Q: What does HSE06 on r²SCAN geometries give for an H atom (neighbours Ga at 1.64 Å (which has 3 O), Ga at 1.97 Å (3 O); nearest O at 2.78 and 2.81 Å) at an O vacancy holding one H (charge 0; as H on metal; the missing O was bonded to 3 Ga; nearest metals Ga at 1.8 Å, Ga at 1.8 Å, Ga at 2.0 Å, Ga at 3.5 Å and Zn at 3.5 Å) in amorphous 1:3:2 indium-gallium-zinc oxide (remark: not checked against measurements; a learned potential made the glass; it may ionize in a larger cell; this form is never the stable one in HSE06)?
A: The ¹H a<sub>iso</sub> is 78 MHz, the ¹H HFCC (smallest-magnitude principal component) is 64.0 MHz, the A<sub>mid</sub>(¹H) (hyperfine principal value of intermediate magnitude) is 65.0 MHz and the largest-magnitude eigenvalue of the ¹H hyperfine matrix is 105 MHz.

Task: estimate the r²SCAN+rVV10 result for the reaction Si-O + H2O → Si-OH + H-O of one molecule with one Si-O bond in organosilicate glass (SiCOH) with one methyl group to each Si (modelled as Si22C22O33H66) (at one 1.62 Å bond picked for a low transition state, with the attacked Si bonded to 3 O and 1 C, and the leaving O to 2 Si at an angle of 152° to the bond) (remark: barely checked against measurements; the glass is a bond-switching model; probably about 0.2 eV too low, to judge by coupled cluster on molecules).
Answer: reaction barrier measured from the free molecule and the empty glass 0.97 eV and barrier to reaction from the molecule's energetically most favourable state beside the bond 1.27 eV

Task: estimate the GGA-PBEsol result for the anatase polymorph of TiO<sub>2</sub> doped substitutionally with 1 Y (for Ti) and interstitially with 1 H per 8 formula units (minimum-energy configuration among those examined, symmetry P1, at zero applied stress, ideal anatase axes ordered a ≤ b) (remark: not checked against measurements; the cell is polar, so this may be a frozen ferroelectric's response; includes local shifts around the defects).
Answer: ionic contribution to the polarization based on formal charges 5.7 μC/cm²

Task: estimate the rev-vdW-DF2//r²SCAN+rVV10 result for the reaction ZnEt2 → ZnEt* + Et* (ZnEt2 = diethylzinc) on clean (110) facet of Mo (1.12 nm² supercell) (remark: not checked against measurements).
Answer: E(adsorbed products) − E(separated reactants) -2.42 eV

Task: estimate the LAK + Landauer transport result for the hcp Ru(0001) / 7.1 O atoms per nm² / fcc Rh(111) junction (listed bottom to top, strain ≤ 0.3%, close-packed rows parallel) (remark: the same calculation in r2SCAN missed its lab check on sharp joins of pure metals; an idealized interface).
Answer: specific resistance 0.642 fΩ m², 1 − T̄ for electrons incident from the lower Ru (T̄ = mean transmission probability) 49.9 %, R̄ (incident from top Rh) 60.9 % and ballistic Landauer conductance per unit area 0.8641 ×10¹⁵ S/m²

Q: What does r²SCAN+rVV10 give for polar orthorhombic (Pca21) ZrO<sub>2</sub> ((011)-oriented film, +2% biaxial strain)?
A: The volume per cation is 34.72 Å^3, the average anion off-centring along the polar direction, relative to the fluorite sites is 0.267 Å and the half the trace of the in-plane stress tensor (tensile positive) is 6.5 GPa.

Task: estimate the PBEsol + non-self-consistent spin-orbit coupling on rescaled r²SCAN geometries result for a suspended (0001)-oriented film, 1.73 nm in thickness, of Os in #194 (number of atomic layers N = 8).
Answer: electronic density of states at the Fermi energy, N(E<sub>F</sub>) 0.777 states/(eV atom)

Task: estimate the RPBE//rev-vdW-DF2 result for CC(O)O adsorbed on Cu(111) (remark: the same calculation in rev-vdW-DF2 missed its lab check).
Answer: energy of formation from CH<sub>4</sub>(g), H<sub>2</sub>O(g) and H<sub>2</sub>(g) 6.22 eV